Within r²SCAN-D4//ωB97X-D3(BJ), the MoFCl$_{2}$ + F channel of gas-phase MoF$_{2}$Cl$_{2}$ dissociation (remark: not checked against measurements) is found to have a bond dissociation energy at 0 K of 4.83 eV.
the gas-phase dissociation EtPO3H2 → CH2P(O)(OH)2 + CH3 (parent molecule: ethylphosphonic acid) was studied in r²SCAN-D4//ωB97X-D3(BJ) (remark: not checked against measurements), where its bond dissociation energy at 0 K equals 3.48 eV.
Within r²SCAN-D4//ωB97X-D3(BJ), the removal of CO from gaseous Co(CO)$_{2}$(NO)(OH$_{2}$) to leave Co(CO)(NO)(OH$_{2}$) (remark: not checked against measurements) is found to have a bond dissociation energy at 0 K of 1.60 eV.
the gas-phase diatomic BI dissociating to B + I was studied in ωB97M-V//ωB97X-D3(BJ) (remark: not checked against measurements), where its bond dissociation energy at 0 K equals 3.35 eV.
Within CCSD(T)//ωB97X-D3(BJ), the gas-phase dissociation mmp → CH3OCH2C(CH3)2 + O (parent molecule: 1-methoxy-2-methyl-2-propoxyl radical) (remark: not checked against measurements) is found to have a bond dissociation energy at 0 K of 3.94 eV.
the CClI$_{2}$ + F channel of gas-phase CFClI$_{2}$ dissociation was studied in B2GP-PLYP-D3(BJ)//ωB97X-D3(BJ) (remark: not checked against measurements), where its bond dissociation energy at 0 K equals 4.21 eV.
Within r²SCAN-D4//ωB97X-D3(BJ), the gas-phase dissociation Ti(NMe2)(OH) → Ti(OH) + NMe2 (remark: not checked against measurements; a ground state's spin is unsure) is found to have a bond dissociation energy at 0 K of 3.53 eV.
the gas-phase dissociation CuCp(NCMe) → Cu(NCMe) + Cp (NCMe: acetonitrile) was studied in B2GP-PLYP-D3(BJ)//ωB97X-D3(BJ) (remark: not checked against measurements), where its bond dissociation energy at 0 K equals 3.58 eV.
the gas-phase dissociation Ni(vtms)(CO)2 → Ni(vtms)(CO) + CO (vtms: vinyltrimethylsilane) was studied in PBE0-D3(BJ)//ωB97X-D3(BJ) (remark: not checked against measurements), where its bond dissociation energy at 0 K equals 1.63 eV.
Within PBE0-D3(BJ)//ωB97X-D3(BJ), the gas-phase dissociation C2F5CH=CH2 → C2F5 + C2H3 (parent molecule: 3,3,4,4,4-pentafluoro-1-butene) (remark: not checked against measurements) is found to have a bond dissociation energy at 0 K of 4.35 eV.
the gas-phase dissociation AlH2Me → AlH2 + CH3 was studied in PBE0-D3(BJ)//ωB97X-D3(BJ) (remark: not checked against measurements), where its bond dissociation energy at 0 K equals 3.35 eV.
the MoF$_{2}$Cl$_{2}$ + Cl channel of gas-phase MoF$_{2}$Cl$_{3}$ dissociation was studied in ωB97M-V//ωB97X-D3(BJ) (remark: not checked against measurements), where its bond dissociation energy at 0 K equals 2.15 eV.
the gas-phase dissociation nBuOH → CH2CH2OH + C2H5 (parent molecule: 1-butanol) was studied in B2GP-PLYP-D3(BJ)//ωB97X-D3(BJ) (remark: not checked against measurements), where its bond dissociation energy at 0 K equals 3.63 eV.
Within PBE0-D3(BJ)//ωB97X-D3(BJ), the gas-phase dissociation FeF → Fe + F (remark: not checked against measurements; a ground state's spin is unsure) is found to have a bond dissociation energy at 0 K of 4.76 eV.
the SBr + O channel of gas-phase SOBr dissociation was studied in B2GP-PLYP-D3(BJ)//ωB97X-D3(BJ) (remark: not checked against measurements), where its bond dissociation energy at 0 K equals 4.58 eV.
Within B2GP-PLYP-D3(BJ)//ωB97X-D3(BJ), the C$_{2}$F$_{4}$ + F channel of gas-phase C$_{2}$F$_{5}$ dissociation (parent molecule: pentafluoroethyl radical) (remark: not checked against measurements) is found to have a bond dissociation energy at 0 K of 3.11 eV.